A surface Si atom (bonded to 4 N, and to N of the adsorbate; 1.7 Å below the adsorbate-free surface's top heavy atom) beside intact adsorbed N2H4 on amorphous Si$_{3}$N$_{4}$ bearing 4.3 NH$_{2}$ groups and 4.3 NH groups per square nanometer (adsorbed at an areal density of 0.86/nm²) was studied in r²SCAN on r²SCAN+rVV10 geometries (remark: one small patch, and a learned potential made the glass; the surface is metastable, as it has a lower form), where its Si Bader charge (ground state) equals 3.06 e and its Si Bader charge (core-hole state, incl. hole charge) equals 2.88 e.
Within r²SCAN on r²SCAN+rVV10 geometries, a Si atom (in C5H16NSi2; bonded to N and 2 C, and to Ru of the surface) of reacted SiMe3(NHSiMe3) (split into C5H16NSi2 (on Ru) and CH3 (on Ru)) on RuAl(110) (clean surface) (adsorbed at an areal density of 1.00/nm²) (remark: other products may be lower) is found to have a Si Bader charge (ground state) of 2.19 e, a Si Bader charge (core-hole state, incl. hole charge) of 1.43 e and an extra electrons in the adsorbate's Bader volumes with the core hole relative to the ground state (overestimate of charge transfer) of 1.00.
A surface Si atom (bonded to 4 O, and to N of the adsorbate; 1.4 Å below the adsorbate-free surface's top heavy atom) beside intact adsorbed Zr(NMe2)4 on amorphous SiO2 with 4.1 OH per nm² (coverage 0.69 per nm²) was studied in r²SCAN on r²SCAN+rVV10 geometries (remark: one small patch, and a learned potential made the glass; the surface is metastable, as it has a lower form; at best metastable, as a reacted form is lower), where its Si Bader charge (ground state) equals 3.20 e and its Si Bader charge (core-hole state, incl. hole charge) equals 3.26 e.
Interstitial F in 4H-SiC (P63mc) (4H polytype, charge -1) was studied in r2SCAN meta-GGA, where its average Bader charge of 3 Si atoms 1.9 Å from the defect center equals 2.75 e, its average Bader charge of 6 C atoms 2.3 Å from the defect center equals -2.68 e, its average Bader charge of 3 Si atoms 2.6 Å from the defect center equals 2.71 e, its average Bader charge of 3 Si atoms 3.6 Å from the defect center equals 2.74 e and its average Bader charge of 2 Si atoms 4.1 Å from the defect center equals 2.75 e.
A surface Si atom (bonded to 3 Si; 0.7 Å below the surface's top heavy atom; one of 4 alike) of bare Si(100), with buckled dimers (p(2×2)) was studied in r²SCAN on r²SCAN+rVV10 geometries, where its Si Bader charge (ground state) equals -0.29 e.
Within r²SCAN on r²SCAN+rVV10 geometries, a surface Si atom (bonded to 2 Si and 4 Ti, and to Ta of the adsorbate; 0.1 Å below the adsorbate-free surface's top heavy atom) beside reacted Ta(NMe2)5 (split into C8H24N4Ta (on Si and Ti) and C2H6N (on Ti)) on pristine (001) facet of C54-type TiSi$_{2}$ (adsorbed at an areal density of 0.64/nm²) (remark: the thin slab distorts; the surface is metastable, as it has a lower form; other products may be lower) is found to have a Si Bader charge (ground state) of -0.74 e and a Si Bader charge (core-hole state, incl. hole charge) of -1.26 e.
A Si atom (in C4H12NSi; bonded to 2 H and N, and to Co of the surface) of reacted SiH3(NEt2) (split into C4H12NSi (on Co and Si) and H (on Co and Si)) on bare CoSi2(111), ending in a Si-Co-Si trilayer (coverage 0.91 per nm²) was studied in r²SCAN on r²SCAN+rVV10 geometries (remark: other products may be lower), where its Si Bader charge (ground state) equals 2.01 e, its Si Bader charge (core-hole state, incl. hole charge) equals 1.19 e and its extra electrons in the adsorbate's Bader volumes with the core hole relative to the ground state (overestimate of charge transfer) equals 0.99.
Within r²SCAN on r²SCAN+rVV10 geometries, a surface Si atom (bonded to 4 Ni and Si; level with the surface's top heavy atom; one of 4 alike) of clean NiSi(010) (Pnma setting, b the shortest axis) (remark: the thin slab distorts; the surface is metastable, as it has a lower form) is found to have a Si Bader charge (ground state) of 0.31 e and a Si Bader charge (core-hole state, incl. hole charge) of -0.45 e.
A defect pair of silicon incorporated on the zirconium sublattice and an oxygen interstitial in monoclinic ZrO$_{2}$ (charge -2, on the O site with 3 Zr at 2.05 to 2.16 Å, atom: Si with 4 O at 1.63 to 1.68 Å, part of the defect) was studied in r2SCAN meta-GGA, where its net Bader charge on Si in the ground state equals 3.16 e.
Within r²SCAN on r²SCAN+rVV10 geometries, a Si atom (bonded to 3 H and N) of intact adsorbed SiH3(NiPr2) on Mo(110), with half a layer of O in threefold hollows (2×1) (coverage 0.89 per nm²) (remark: at best metastable, as a reacted form is lower) is found to have a Si Bader charge (ground state) of 2.70 e, a Si Bader charge (core-hole state, incl. hole charge) of 1.85 e and an extra electrons in the adsorbate's Bader volumes with the core hole relative to the ground state (overestimate of charge transfer) of 0.51.
Within r²SCAN on r²SCAN+rVV10 geometries, a Si atom (bonded to 2 C and 2 Cl) of intact adsorbed SiMe2Cl2 on (2×2)-O/Ru(0001) (0.25 ML, hcp hollow) (adsorbed at an areal density of 0.99/nm²) (remark: at best metastable, as a reacted form is lower) is found to have a Si Bader charge (ground state) of 2.80 e, a Si Bader charge (core-hole state, incl. hole charge) of 1.83 e and an extra electrons in the adsorbate's Bader volumes with the core hole relative to the ground state (overestimate of charge transfer) of 0.52.
Within r²SCAN on r²SCAN+rVV10 geometries, a Si atom (in Cl3Si; bonded to 3 Cl, and to O of the surface) of reacted Si2Cl6 (split into Cl2Si (on Ir and O), Cl3OSi (with O from the slab, on Ir) and Cl (on Ir)) on 0.25 ML O(fcc)/Ir(111)-(2×2) (adsorbed at an areal density of 0.98/nm²) (remark: other products may be lower) is found to have a Si Bader charge (ground state) of 3.00 e, a Si Bader charge (core-hole state, incl. hole charge) of 2.51 e and an extra electrons in the adsorbate's Bader volumes with the core hole relative to the ground state (overestimate of charge transfer) of 0.81.
A defect pair of an oxygen antisite on the nitrogen site and an oxygen antisite on the nitrogen site in sinoite (Si$_{2}$N$_{2}$O) (charge state -2) was studied in r2SCAN meta-GGA (remark: the vacancy's electrons may be shared out unevenly), where its q$_{Bader}$(Si) for one atom 2.5 Å from the defect center equals 1.92 e, its q$_{Bader}$(N) for one atom 2.6 Å from the defect center equals -2.31 e, its q$_{Bader}$(O) for one atom 2.7 Å from the defect center equals -1.63 e, its q$_{Bader}$(Si) for one atom 2.9 Å from the defect center equals 2.51 e, its q$_{Bader}$(Si) for one atom 3.0 Å from the defect center equals 3.14 e and its q$_{Bader}$(N) for one atom 3.4 Å from the defect center equals -2.27 e.
A Si atom (in Cl2Si; bonded to 2 Cl, and to 2 O of the surface) of reacted SiCl4 (split into Cl2Si (on O) and 2 × Cl (on Al)) on bare amorphous Al2O3 (coverage 0.90 per nm²) was studied in r²SCAN on r²SCAN+rVV10 geometries (remark: one small patch, and a learned potential made the glass; other products may be lower), where its Si Bader charge (ground state) equals 3.05 e, its Si Bader charge (core-hole state, incl. hole charge) equals 2.86 e and its extra electrons in the adsorbate's Bader volumes with the core hole relative to the ground state (overestimate of charge transfer) equals 0.40.
Within r²SCAN on r²SCAN+rVV10 geometries, a Si atom (in Cl2HSi; bonded to H and 2 Cl, and to Ni of the surface) of reacted SiHCl3 (split into Cl2HSi (on Ni) and Cl (on Al and Ni)) on NiAl(110) (clean surface) (adsorbed at an areal density of 1.08/nm²) (remark: other products may be lower) is found to have a Si Bader charge (ground state) of 1.97 e, a Si Bader charge (core-hole state, incl. hole charge) of 1.12 e and an extra electrons in the adsorbate's Bader volumes with the core hole relative to the ground state (overestimate of charge transfer) of 1.09.
A surface Si atom (bonded to Si and 2 Ge, and to Ru of the adsorbate; 0.2 Å above the adsorbate-free surface's top heavy atom) beside reacted (benzene)(1,3-cyclohexadiene)ruthenium (turned into C12H15Ru (with H from the slab, on Si)) on Si0.5Ge0.5(100)-(2×1), with one H on each dimer atom (coverage 0.82 per nm²) was studied in r²SCAN on r²SCAN+rVV10 geometries (remark: one random arrangement of the alloy; other products may be lower), where its Si Bader charge (ground state) equals 0.71 e and its Si Bader charge (core-hole state, incl. hole charge) equals -0.44 e.
A Si atom (in C3H9Si; bonded to 3 C, and to O of the surface) of the adsorbed product of the step SiMe3(NMe2) → SiMe3* + NMe2* on pristine ($\bar{1}$11) facet of m-HfO$_{2}$ (adsorbed at an areal density of 0.76/nm²) was studied in r²SCAN on r²SCAN+rVV10 geometries (remark: the product may have lower forms), where its Si Bader charge (ground state) equals 2.90 e, its Si Bader charge (core-hole state, incl. hole charge) equals 2.23 e and its extra electrons in the adsorbate's Bader volumes with the core hole relative to the ground state (overestimate of charge transfer) equals 0.25.